Calculated properties

Al4SbN3 (#8) by r2SCAN meta-GGA (remark: doubtful: the cell and its end members may not have kept one structure) => ΔE_mix vs. P63mc AlN and P63mc AlSb 521.2 meV per atom
Al4Sb3N (#8) by DFT-LDA (remark: doubtful: it includes the strain energy of another functional's geometry) => ΔE_mix vs. P63mc AlN and P63mc AlSb 379.8 meV per atom